Calculations on BaAs2 in Pc with r2SCAN+rVV10 yield a net magnetic moment μ of 0.00 μB/atom. With r2SCAN+rVV10, we obtain for uranyl hydroxide in Pbca a net magnetic moment μ of 0.00 μB/atom. Calculations on Ca3Pt4Ge4 in Immm with DFT-r2SCAN yield a net magnetic moment μ of 0.00 μB/atom. With DFT-r2SCAN, we obtain for TiReSi in P-62m a net magnetic moment μ of 0.00 μB/atom. Calculations on BaSnF6 in R-3m with r2SCAN+rVV10 yield a net magnetic moment μ of 0.00 μB/atom. With DFT-r2SCAN, we obtain for β-tin a net magnetic moment μ of 0.00 μB/atom. Calculations on KNb4O5F in P4/mmm with DFT-r2SCAN yield a net magnetic moment μ of 0.00 μB/atom. With r2SCAN+U, we obtain for Ba2VO4 in P21/c (remark: the magnetic order is undecided) a net magnetic moment μ of 0.00 μB/atom. Calculations on CuCdAlS3 in C2221 with DFT-r2SCAN yield a net magnetic moment μ of 0.00 μB/atom. With r2SCAN+rVV10, we obtain for Rb3BS3 in P21/c a net magnetic moment μ of 0.00 μB/atom. Calculations on Nb4VS8 in P63/mmc with r2SCAN+rVV10 (remark: the magnetic order is undecided) yield a net magnetic moment μ of 0.14 μB/atom. Calculations on CuNbO3F in P-1 with DFT-r2SCAN yield a net magnetic moment μ of 0.00 μB/atom. Calculations on CaY2BeO5 in Pnma with DFT-r2SCAN yield a net magnetic moment μ of 0.00 μB/atom. Calculations on Mg3FeO4 in I4/mcm with r2SCAN+U yield a net magnetic moment μ of 0.00 μB/atom. Calculations on NiP4O11 in P21/c with r2SCAN+U+rVV10 (remark: the magnetic order is undecided) yield a net magnetic moment μ of 0.12 μB/atom. With DFT-r2SCAN, we obtain for Ti3NiAl2C in Fd-3m a net magnetic moment μ of 0.00 μB/atom. Calculations on In8Bi7Sb in F-43m with r2SCAN+rVV10 yield a net magnetic moment μ of 0.00 μB/atom. With r2SCAN+rVV10, we obtain for SrMg2Sb2 in P-3m1 a net magnetic moment μ of 0.00 μB/atom. Calculations on Ti2Al in P63/mmc with DFT-r2SCAN yield a net magnetic moment μ of 0.00 μB/atom. Calculations on LaPt8PbB2 in P6/mmm with DFT-r2SCAN yield a net magnetic moment μ of 0.00 μB/atom. Calculations on AlSiCN in P3m1 with DFT-r2SCAN yield a net magnetic moment μ of 0.00 μB/atom. With r2SCAN+rVV10, we obtain for MgCd2S3 in Cmc21 a net magnetic moment μ of 0.00 μB/atom. Calculations on double perovskite Ca2FeIrO6 with r2SCAN+U yield a net magnetic moment μ of 0.00 μB/atom. Calculations on CaBi2O6 in P-31m with DFT-r2SCAN yield a net magnetic moment μ of 0.00 μB/atom. Calculations on Ca3AlAs3 in Pnma with DFT-r2SCAN yield a net magnetic moment μ of 0.00 μB/atom. With r2SCAN+U, we obtain for KCuMg3V3O12 in C2/c a net magnetic moment μ of 0.00 μB/atom. Calculations on ZrTiCo2 in Fm-3m with DFT-r2SCAN yield a net magnetic moment μ of 0.46 μB/atom. With r2SCAN+U, we obtain for Fe7Ti3O15 in Cc a net magnetic moment μ of 0.00 μB/atom. Calculations on Cs3TlF6 in I4/mmm with DFT-r2SCAN yield a net magnetic moment μ of 0.00 μB/atom. With r2SCAN+U, we obtain for BaMgFe4O7 in Cc a net magnetic moment μ of 0.00 μB/atom. Calculations on Hg4Te3Se in Pmn21 with r2SCAN+rVV10 yield a net magnetic moment μ of 0.00 μB/atom. With DFT-r2SCAN, we obtain for Ba4BiInO8 in Cmmm a net magnetic moment μ of 0.00 μB/atom.